Compound	System	Theory	Remark	Smallest eigenvalue of the on-site force-constant matrix of Ta [eV/Å²]	on-site force constant of Ta along the intermediate principal axis [eV/Å²]	Largest eigenvalue of the on-site force-constant matrix of Ta [eV/Å²]
cubic boron arsenide	tantalum interstitial (Ta<sub>i</sub>), in the q = +1 charge state	PBEsol	from a small supercell, whose images affect the defect strongly	27.4	27.4	38.4
β-silicon nitride	tantalum incorporated on the silicon sublattice (Ta<sub>Si</sub>), in the q = +1 charge state	PBEsol	its small supercell probably lowers the symmetry	34.2	43.3	51.4